First-principles data

formula, space group, system, functional, remark, result
ZrTi5N5, Cm, -, r2SCAN meta-GGA, -, total magnetic moment per atom 0.00 μB per atom
Ba2EuZn2, Cmcm, -, r2SCAN meta-GGA, -, mean atomic volume 37.5 A^3/atom
Zr2Fe3Pd, R-3m, -, r2SCAN meta-GGA, -, density ρ 8.14 g/cm^3; formation energy with respect to competing phases 97 meV atom⁻¹; energy of cohesion 5.16 eV per atom; N(E_F) 0.54 per eV per atom
La4Zn3Sb8, I-42m, -, r2SCAN+rVV10, -, mean atomic volume 27.3 A^3/atom
Nb4SiSeS3(100) surface, I4/mcm, -, r2SCAN meta-GGA, -, surface energy per unit area 0.01 J/m²
Al8NbMo3N16H8, P6_3/mmc, -, DFT (PBEsol), -, total magnetic moment per atom 0.00 μB per atom
Fe4NiSb4, I4/m, -, r2SCAN meta-GGA, -, mean atomic volume 18.8 A^3/atom
BaPdS, Cmcm, -, r2SCAN meta-GGA, -, total magnetic moment per atom 0.00 μB per atom
La23TcO24(SO)(O2)11, Pm, -, r2SCAN meta-GGA, the magnetic order is undecided, "maximum magnetic moment on an individual atom 2.09 μB; magnetic polarization J 0.04 T; lowest energy among non-FM spin configurations, referenced to FM 0.0 meV per magnetic atom"
Mg3BN3(11-20) surface, P6_3/mmc, -, r2SCAN+rVV10, -, surface energy per unit area 1.32 J/m²
Lu3Nb2WO12, P-1, -, r2SCAN meta-GGA, -, K_0 112 GPa
KAl11O17, P63/mmc, (0001) surface, r2SCAN meta-GGA, -, surface energy per unit area 1.48 J/m²